Calculated properties

Cd3S2Te (P3m1), -2% biaxial strain in the (0001) plane by LDA → volume 26.3 Å³/atom
Cu$_{2}$CdHfO$_{4}$ (P4mm, tetragonal) by r2SCAN+rVV10 → volume 11.9 Å³/atom
rutile hafnium(IV) oxide by PBE → energy of formation -3.52 eV/atom; vs observed: HfO2 (phase not stated): formation enthalpy -1120 kJ/mol, or -3.87 eV/atom (298 K)
GaBP2 (P-4m2), Pmm2 order with 67% unlike pairs by HSE06@PBE → theoretical band gap 1.09 eV
B2 WMo by r²SCAN → bulk modulus 298 GPa
Mg$_{4}$Zn$_{3}$O$_{7}$ (Imm2, orthorhombic), +3% biaxial strain in the (010) plane by PBE → mean electron mass 0.26 m_e
W4Mo3 (Fmm2), -2% uniaxial strain along [010] by rSCAN → density of states within about 0.2 eV of the Fermi level 0.468 states/eV per atom, energy relative to the unstrained cell 7.877 meV/atom, uniaxial stress, positive in tension -7.630 GPa
Hf$_{3}$SnO$_{8}$ (Amm2, orthorhombic) by LDA → mean electron mass 0.53 m_e
Cu$_{2}$CdSnO$_{4}$ (P$\bar{3}$m1, trigonal) by RPBE+D3 → net moment 0.00 μB/atom
PdSi (P213) by PBEsol → density of states within about 0.2 eV of the Fermi level 0.321 states/eV per atom
CdZnO$_{2}$ (P3m1, trigonal), -0.75% biaxial strain in the (0001) plane by PBE → energy relative to the unstrained cell 0.721 meV/atom, mean in-plane stress, positive in tension -1.059 GPa
BeLa$_{2}$Sb$_{2}$Te (P$\bar{6}$m2, hexagonal), at 1.5 GPa by r2SCAN+SOC → hole mass (harmonic mean over directions) 0.410 m_e